Simulation summary

Q: What does r2SCAN+SOC give for InGaO2 (R-3m) (remark: The undoped crystal's own electrons and holes change the coefficient by 10 μV/K or more up to 10¹⁹ per cm³ at 300 K, up to 10²⁰ at 600 K and up to 10²⁰ at 900 K, and the second set's often at heavier doping and lower temperature too. Those values hang on the overlap, and on giving electrons and holes the same relaxation time. r2SCAN can close a real gap. HSE06 gives these bands a gap of 0.05 eV)?
A: The undoped Seebeck coefficient (300 K) is 43 μV/K, the undoped Seebeck coefficient (600 K) is 45 μV/K and the undoped Seebeck coefficient (900 K) is 34 μV/K.

Q: What does r²SCAN give for Mo2C (P-31m, no. 162)?
A: The compliances at 0 K (S11 + S12) is 2.26 1/TPa, the compliances at 0 K (S13) is -1.13 1/TPa and the compliances at 0 K (S33) is 3.28 1/TPa.